Compound, Space group, Case, Theory, Defect formation enthalpy ΔHf [eV]
tetragonal CuMoNb2, "P4/mmm, no. 123", "neutral Cu(Nb), 32-atom supercell, referenced to the pure elements", r²SCAN+D3(BJ)-ATM, 1.03